{"compound": "Mg4Au3As", "space_group": "R-3m", "system": "(10-10) surface, 6.7 Å film", "method": "hybrid DFT (HSE06)", "remark": "doubtful", "near-Fermi-level density of states (DOS, window half-width ≈ 0.2 eV) [states/eV per atom]": 0.228}